Calculated properties

Task: estimate the r2SCAN result for a (110)-oriented surface of SrRhAuGa2 (#129) (8.7 Å thick film).
Answer: surface energy 1.1 J/m²

Task: estimate the r2SCAN result for a (11-20)-oriented surface of MgSnCoF6 (#149) (5.3 Å thick film).
Answer: surface energy 0.4 J/m²

Q: What does r²SCAN+D3(BJ)+SOC give for a (100)-oriented surface of BaPtGa3 (#107) (8.9 Å thick film) (remark: doubtful: it includes the strain energy of another functional's geometry)?
A: The surface energy is 1.0 J/m².

Q: What does PBEsol give for the (001) surface of AgZn4 (C2/m) (11.6 Å film)?
A: The surface energy is 1.0 J/m².